DFT results

In-Ga-Zn oxide (amorphous, 2:3:1 metal atomic ratio), interstitial H (charge 0; as H on metal; nearest metals Zn at 1.8 Å, Ga at 2.6 Å, Ga at 2.7 Å, Ga at 2.9 Å and Zn at 3.1 Å) | LAK on r2SCAN geometries (remark: not checked against measurements; a learned potential made the glass; this form is never the stable one in HSE06) | square root of the second central moment of the full EPR spectrum due to In, Ga and H hyperfine interactions 18.7 mT | rms width of the whole ESR spectrum from In, Ga and H hyperfine coupling with the dominant nucleus omitted 2.6 mT | participation ratio (PR) of the spin density as a fraction of a roughly 170-atom cell 0.030